Simulation summary

r2SCAN+rVV10//rev-vdW-DF2 gives BH3* dissociation into BH2* + H* on the Ru(10-15) surface at an acac coverage of 1.8 nm⁻² (1.69 nm² cell, acac: acetylacetonate) (remark: the same calculation in rev-vdW-DF2 missed its lab check on clean surfaces' barriers; the barrier may be too high, as the path starts above the reactants' lowest state; any barrier to entering the layer is left out) an energy of the transition state relative to the gas-phase reactant of -2.82 eV.
optB88-vdW//rev-vdW-DF2 predicts that the reaction SiH3N(CH3)2* → SiH2N(CH3)2* + H* on Si-terminated IrSi(011) (axes b < a < c) precovered with 2.5 CH2CHCH2 per nm² (slab cell with a surface area of 1.57 nm²) (remark: the same calculation in rev-vdW-DF2 missed its lab check on clean surfaces' barriers; the layer rearranges into a higher form than its reference, and a lower one may exist; any barrier to entering the layer is left out) has an energy of the transition state relative to the gas-phase reactant of -0.33 eV.
optB88-vdW//rev-vdW-DF2 predicts that the H2O* → OH* + H* step on the (111) facet of Rh precovered with 1.3 hfac per nm² (1.57 nm² cell, hfac: hexafluoroacetylacetonate) (remark: the same calculation in rev-vdW-DF2 missed its lab check on clean surfaces' barriers; any barrier to entering the layer is left out) has an energy of the transition state relative to the gas-phase reactant of 0.24 eV.
optB88-vdW//rev-vdW-DF2 gives the reaction Ir(EtCp)(cod)* → Ir(cyclo[C(CHCH3)CHCHCHCH])(cod)* + H* on Ir(111) precovered with 3.7 CO per nm² (1.61 nm² cell, cod: 1,5-cyclooctadiene) (remark: the same calculation in rev-vdW-DF2 missed its lab check on clean surfaces' barriers; any barrier to entering the layer is left out) an energy of the transition state relative to the gas-phase reactant of -0.89 eV.
optB88-vdW//rev-vdW-DF2 predicts that the cleavage of SiH4* into SiH3* and H* on the (100) face of Co/Si-terminated CoSi predosed with 3.2 Me-amd per square nanometre (1.56 nm² cell, Me-amd: N,N'-dimethylacetamidinate) (remark: the same calculation in rev-vdW-DF2 missed its lab check on clean surfaces' barriers; the layer has a lower arrangement that the search missed) has an energy of the transition state relative to the gas-phase reactant of -0.47 eV.
rev-vdW-DF2 predicts that the reaction Ni(CH2CHCH2)(Cp)* → Ni(cyclo[CCHCHCHCH])(CH2CHCH2)* + H* on Ni-terminated δ-Ni2Si(100) (axes b < a < c) precovered with 1.9 CH2CHCH2 per nm² (1.05 nm² cell) (remark: this method missed its lab check on clean surfaces' barriers; the barrier may be too high, as the path starts above the reactants' lowest state) has an energy of the transition state relative to the gas-phase reactant of -0.81 eV.
RPBE//rev-vdW-DF2 predicts that the reaction Al(CH3)2Cl* → Al(CH3)2* + Cl* on Al/Sc-terminated Al3Sc(111) precovered with 5.2 I per nm² (1.16 nm² cell) (remark: the saddle has no imaginary mode on a rigid slab; any barrier to entering the layer is left out) has an energy of the transition state relative to the gas-phase reactant of 0.53 eV.
RPBE//rev-vdW-DF2 gives the reaction CH3CH(CH3)OH* → CH3CH(CH2)OH* + H* on Mo(110) precovered with 5.3 I per nm² (1.12 nm² cell) (remark: the barrier may be too high, as the path starts above the reactants' lowest state) an energy of the transition state relative to the gas-phase reactant of 1.92 eV and an energy of the transition state less that on the clean surface, both relative to the gas of 1.08 eV.
r2SCAN+rVV10//rev-vdW-DF2 predicts that the reaction AlCl3* → AlCl2* + Cl* on Al-terminated RuAl(100) precovered with 5.6 Cl per nm² (1.07 nm² cell) (remark: the same calculation in rev-vdW-DF2 missed its lab check on clean surfaces' barriers; the saddle has no imaginary mode on a rigid slab; the search may have missed a lower arrangement of the layer; any barrier to entering the layer is left out) has an energy of the transition state relative to the gas-phase reactant of -1.62 eV.
optB88-vdW//rev-vdW-DF2 gives the reaction AlH3(N(CH3)3)* → AlH3* + N(CH3)3* on Al-terminated Al3Ta(110) precovered with 15.1 F per nm² (slab cell with a surface area of 1.4 nm²) (remark: the same calculation in rev-vdW-DF2 missed its lab check on clean surfaces' barriers; the layer has a lower arrangement that the search missed; the surface itself rearranges; counts from the reactant's rearranged layer; the top may be too high, as its layer is in a higher form than the reactant's; the search may have missed a lower arrangement of the layer; may include a further rebuilding of the surface; any barrier to entering the layer is left out; only an estimate, as no saddle converged) an energy of the transition state relative to the gas-phase reactant of -0.76 eV.
RPBE//rev-vdW-DF2 predicts that the reaction AlI3* → AlI2* + I* on Al-terminated θ-CuAl2(001) precovered with 2.2 Me-amd per nm² (1.83 nm² cell, Me-amd: N,N'-dimethylacetamidinate) (remark: the layer has a lower arrangement that the search missed; the layer rearranges into a higher form than its reference, and a lower one may exist) has an energy of the transition state relative to the gas-phase reactant of -0.02 eV.
RPBE//rev-vdW-DF2 predicts that the elementary step AlI3* → AlI2* + I* on IrAl(110) (Al/Ir termination, Ir precoverage 15.6 nm⁻²) (slab cell with a surface area of 1.02 nm²) has an energy of the transition state relative to the gas-phase reactant of -1.63 eV.
RPBE//rev-vdW-DF2 gives the elementary step SiH3Cl* → SiH3* + Cl* on the Si-terminated (111) surface of NiSi2 at a preadsorbed Si coverage of 15.6 nm⁻² (slab cell with a surface area of 1.15 nm²) an energy of the transition state relative to the gas-phase reactant of 1.10 eV and an energy of the transition state less that on the clean surface, both relative to the gas of 0.19 eV.
optB88-vdW//rev-vdW-DF2 gives the reaction Ni(iPr-amd)2* → Ni(CH3CH(CH3)NC(CH2)NCH(CH3)CH3)(iPr-amd)* + H* on Ni/Si-terminated NiSi(111) precovered with 1.3 N(CH3)2 per nm² (1.54 nm² cell, iPr-amd: N,N'-diisopropylacetamidinate) (remark: the same calculation in rev-vdW-DF2 missed its lab check on clean surfaces' barriers) an energy of the transition state relative to the gas-phase reactant of -2.07 eV and an energy of the transition state less that on the clean surface, both relative to the gas of 0.52 eV.
r2SCAN+rVV10//rev-vdW-DF2 gives dissociation of adsorbed SiH3Cl into SiH3* and Cl* on Si-terminated MoSi2(112) (tetragonal phase) bearing 9.7 CO per nm² (slab cell with a surface area of 1.24 nm²) (remark: the same calculation in rev-vdW-DF2 missed its lab check on clean surfaces' barriers; the layer has a lower arrangement that the search missed; the surface itself rearranges; counts from the reactant's rearranged layer; the top may be too high, as its layer is in a higher form than the reactant's; may include a further rebuilding of the surface; only an estimate, as no saddle converged) an energy of the transition state relative to the gas-phase reactant of 1.66 eV.
rev-vdW-DF2 gives the reaction SiCl2F2* → SiCl2F* + F* on Ru/Si-terminated CsCl-type RuSi(110) precovered with 12.3 F per nm² (0.97 nm² cell) (remark: this method missed its lab check on clean surfaces' barriers; the layer has a lower arrangement that the search missed; the surface itself rearranges; counts from the reactant's rearranged layer; may include a further rebuilding of the surface; only an estimate, as no saddle converged) an energy of the transition state relative to the gas-phase reactant of 1.79 eV and an energy of the transition state less that on the clean surface, both relative to the gas of 1.29 eV.